Calculated properties

Task: estimate the DFT-r2SCAN result for ZnS (P63mc).
Answer: electronic contribution to the dielectric constant 5.43, lattice contribution to the static dielectric constant 3.09, refraction index 2.33, optical birefringence 0.002, sub-gap reflectivity R 0.160 and α$_e$ 5.57 Å³ per formula unit
Experiment gives ZnS (phase not stated) an electronic permittivity of 5.105 and a refractive index of 2.356 (Ag-activated). Experiment gives ZnS (wurtzite, P63mc) a size of the birefringence of 0.004 (single crystal, at 1400 nm).

Task: estimate the DFT-r2SCAN result for ordered Ge$_{0.75}$Si$_{0.25}$ (P-4m2).
Answer: mean on-site interatomic force constant (IFC) for Ge 193 N/m and mean on-site interatomic force constant (IFC) for Si 200 N/m